{"compound": "isolated Ti adatom on Al(111) under 1.5% biaxial tensile strain", "method": "RPBE", "remark": "not checked against measurements", "adatom migration barrier for hopping in the most favourable direction [eV]": 0.188, "surface exchange barrier [eV]": 0.389}
{"compound": "individual Cr atom on the (100) surface of Au", "method": "RPBE", "remark": "the same calculation in r2SCAN+rVV10 missed its lab check on barriers", "adatom migration barrier for hopping in the most favourable direction [eV]": 0.659, "surface exchange barrier [eV]": 0.152}